Simulation summary

Formula & Case & Functional & Remark & log10(r$_{net}$ / s⁻¹) per site at 150 °C, competing reactions neglected & log10(r$_{net}$ / s⁻¹) per site at 250 °C, competing reactions neglected & log10(r$_{net}$ / s⁻¹) per site at 350 °C, competing reactions neglected \\
\hline
amorphous SiO$_2$ film surface with an areal OH density of 4.1/nm² & reaction O-[C4H12NSi]* + HfCp2Me2 → O-Hf(C5H5)2Me* + [C4H12NSi]Me (HfCp2Me2 = bis(cyclopentadienyl)dimethylhafnium) at a full inhibitor layer of bis(dimethylamino)dimethylsilane (bound by SiMe2(NMe2)2 + H* → SiC4H12N* + C2H7N; 2.1 per nm²), 1.45 nm² cell, gas at 10 Pa & transition-state theory on ωB97M-V//r2SCAN+rVV10 & not checked against measurements; a higher saddle may lie on the way; from a constrained structure, not a true saddle; one patch of a glass that a learned potential made; the slab has a lower form; with estimated vibrations & -25.1 & -20.8 & -17.8 \\
bare Ru(0001) & reaction Ti(NMe2)4 → C8H23N4Ti* + H* (by C-H scission; Ti(NMe2)4 = tetrakis(dimethylamido)titanium) at a full inhibitor layer of aniline (bound by aniline → C6H6N* + ½ H2; 1.9 per nm²), 1.57 nm² cell, gas at 10 Pa & transition-state theory on r2SCAN+rVV10 & not checked against measurements; assumes that the H is carried off; with estimated vibrations & -1.5 & -2.5 & -3.2 \\
amorphous Si$_3$N$_4$ surface with 4.3 NH$_2$ nm⁻² and 4.3 NH nm⁻² & reaction [C4H8O]* + Ru(PhEt)(Et-chd) → [C4H8O]Ru(PhEt)* + Et-chd (Ru(PhEt)(Et-chd) = (1-ethyl-1,4-cyclohexadiene)(ethylbenzene)ruthenium) at a full inhibitor layer of butanal (bound by butanal → C4H8O*; 0.9 per nm²), 1.16 nm² cell, gas at 10 Pa & transition-state theory on HSE06-D3(BJ)//r2SCAN+rVV10 & not checked against measurements; a spectator ligand has slipped on or left its metal; from a constrained structure, not a true saddle; its edge-sharing tetrahedra may be unusually reactive; one patch of a glass that a learned potential made; the constraint may raise the top; the slab has a lower form; with estimated vibrations & -33.5 & -27.0 & -22.6 \\
pristine Cu(111) & reaction Ru(EtCp)2 → C14H17Ru* + H* (by C-H scission; Ru(EtCp)2 = bis(ethylcyclopentadienyl)ruthenium) at a full inhibitor layer of HCOOH (bound by HCOOH → CHO2* + ½ H2; 6.7 per nm²), less one molecule per cell,, 1.48 nm² cell, gas at 10 Pa & transition-state theory on optB88-vdW//r2SCAN+rVV10 & not checked against measurements; an unconfirmed saddle; assumes that the H is carried off; with estimated vibrations & -9.2 & -7.6 & -6.4 \\
amorphous HfO$_2$ film surface with an areal OH density of 6.7/nm² & reaction O-H* + Hf(NEtMe)4 → O-Hf(NEtMe)3* + HNEtMe (Hf(NEtMe)4 = tetrakis(ethylmethylamido)hafnium) at a full inhibitor layer of butylphosphonic acid (bound by BuPO3H2 + OH* → PC4H10O3* + H2O; 3.3 per nm²), 1.19 nm² cell, gas at 10 Pa & transition-state theory on rev-vdW-DF2//r2SCAN+rVV10 & not checked against measurements; a structure isn't fully relaxed; from a constrained structure, not a true saddle; one patch of a glass that a learned potential made; other bonds change too; the final products' energy is unknown; with estimated vibrations & -54.4 & -45.4 & -39.3 \\
pristine TiN(100) & reaction Ru(EtCp)(dmpd) → Ru(EtCp)* + dmpd* (Ru(EtCp)(dmpd) = (2,4-dimethylpentadienyl)(ethylcyclopentadienyl)ruthenium) at a full inhibitor layer of aniline (bound by aniline → C6H6N* + ½ H2; 4.5 per nm²), less one molecule per cell,, 1.78 nm² cell, gas at 10 Pa & transition-state theory on optB88-vdW//r2SCAN+rVV10 & not checked against measurements; a structure isn't fully relaxed; from a constrained structure, not a true saddle; its electronic state is in doubt; the final products' energy is unknown; the inhibitors move aside, over an unknown barrier; with estimated vibrations & -40.8 & -33.3 & -28.2 \\
bare W(110) & reaction [C8H20NSi]* + Hf(NMe2)4 → NMe2* + [C8H20NSi]Hf(NMe2)3* (Hf(NMe2)4 = tetrakis(dimethylamido)hafnium) at a full inhibitor layer of butyl(dimethylamino)dimethylsilane (bound by SiMe2(nBu)(NMe2) → SiC8H20N* + ½ H2; 2.0 per nm²), less one molecule per cell,, 1.48 nm² cell, gas at 10 Pa & transition-state theory on r2SCAN+rVV10 & not checked against measurements; an unconfirmed saddle; with estimated vibrations & -20.0 & -17.5 & -16.0 \\